DFT results

[r2SCAN] Ta2W2MoN5 in P-6m2, neutral Mo vacancy, 40-atom cell, from the pure elements: formation energy = -1.7 eV
[r2SCAN] SrSi2-type barium disilicide, neutral interstitial K, in the silicon-rich limit, using a cell of 24 atoms: formation energy = 4.6 eV
[PBEsol] rhombohedral AlGaS3 in R32, No. 155, neutral Al antisite on the Ga site, 40-atom supercell, referenced to the pure elements: formation energy = -1.3 eV
[r2SCAN] orthorhombic Ru5Sc6Ge in Immm, No. 71, neutral Ge antisite on the Ru site (site 3 of 3), 24-atom supercell, referenced to the pure elements: formation energy = -0.8 eV
[AM05] orthorhombic ZnBa2S3 in Pnma, No. 62, neutral missing S atom (site 2 of 3), 48-atom supercell, referenced to the pure elements (remark: doubtful: it includes the strain energy of another functional's geometry): formation energy = 4.3 eV
[PET-MAD-S 1.6 (machine-learned potential)] monoclinic SnCdAg2S4 in Pm, No. 6, neutral Ag self-interstitial, 32-atom supercell, referenced to the pure elements: formation energy = 0.6 eV
[r2SCAN] trigonal Pd2Ca6Ge in P31m, No. 157, neutral interstitial C, 27-atom supercell, referenced to the pure elements (remark: doubtful: it includes the strain energy of another functional's geometry): formation energy = 0.6 eV
[PBEsol] hexagonal GaScO3 in P63/mmc, No. 194, neutral Sc antisite on the Ga site, 30-atom supercell, referenced to the pure elements: formation energy = -4.8 eV
[AM05] Mg10LaPd2 in P-1, neutral Mg-on-Pd antisite, 26-atom cell, from the pure elements (remark: doubtful: it includes the strain energy of another functional's geometry): formation energy = 1.2 eV
[HSE06] orthorhombic AlIn7PAs7 in Pmm2, No. 25, neutral missing In atom (site 5 of 7), 32-atom supercell, referenced to the pure elements (remark: doubtful: it includes the strain energy of another functional's geometry): formation energy = 4.9 eV
[PBEsol] monoclinic ZnCd5S3Se3 in Pm, No. 6, neutral missing Cd atom (site 4 of 5), 24-atom supercell, referenced to the pure elements: formation energy = 3.5 eV
[LDA] rhombohedral Sc2SbTe in R3m, No. 160, neutral Sc antisite on the Te site, 28-atom supercell, referenced to the pure elements (remark: doubtful: it includes the strain energy of another functional's geometry): formation energy = 4.5 eV
[PBEsol] hexagonal GdCsS2 in P63/mmc, No. 194, neutral missing Cs atom, 32-atom supercell, referenced to the pure elements: formation energy = 3.1 eV
[r2SCAN+rVV10] trigonal Cd3S2Te in P3m1, No. 156, neutral missing S atom (site 1 of 2), 24-atom supercell, referenced to the pure elements: formation energy = 3.1 eV
[r2SCAN] RbHS in R3m, neutral Rb vacancy, 36-atom cell, from the pure elements (remark: doubtful: it includes the strain energy of another functional's geometry): formation energy = 4.0 eV
[LDA] monoclinic Sc6O5 in C2/m, No. 12, neutral missing O atom (site 3 of 3), in the oxygen-rich limit, using a cell of 33 atoms (remark: doubtful: it includes the strain energy of another functional's geometry): formation energy = 7.0 eV
[r2SCAN] trigonal AlNbTiC in P-3m1, No. 164, neutral missing C atom (next to 6 Ti), 32-atom supercell, referenced to the pure elements: formation energy = 3.3 eV
[r2SCAN+D3(BJ)-ATM] monoclinic BiAuO2 in C2/m, No. 12, neutral missing Au atom (site 2 of 2), 32-atom supercell, referenced to the pure elements (remark: doubtful: it includes the strain energy of another functional's geometry): formation energy = 1.0 eV
[r2SCAN] V3WMo4 in P4/mmm, neutral V vacancy (site 2 of 3), 32-atom cell, from the pure elements: formation energy = 4.1 eV
[PBEsol] WMo5Ir4Pt2 in Pmm2, neutral Pt-on-Mo antisite (site 3 of 5), 48-atom cell, from the pure elements: formation energy = 0.2 eV
[r2SCAN] orthorhombic Ga3AsSb2 in Pmm2, No. 25, neutral missing Ga atom (site 3 of 4), 24-atom supercell, referenced to the pure elements (remark: doubtful): formation energy = 2.7 eV
[optB88-vdW] orthorhombic SnGa2ZnSr in Imm2, No. 44, neutral missing Ga atom (5-fold site), 25-atom supercell, referenced to the pure elements (remark: doubtful: it includes the strain energy of another functional's geometry): formation energy = 0.7 eV
[MACE-MPA-0 (machine-learned potential)] tetragonal ZnCd6S7 in I-4m2, No. 119, neutral missing S atom (site 3 of 4), 28-atom supercell, referenced to the pure elements: formation energy = 2.5 eV
[PET-OMat-S (machine-learned potential)] rhombohedral AuCo3Sb12 in R-3, No. 148, neutral missing Sb atom (next to 1 Au, 1 Co and 2 Sb), 32-atom supercell, referenced to the pure elements: formation energy = 1.6 eV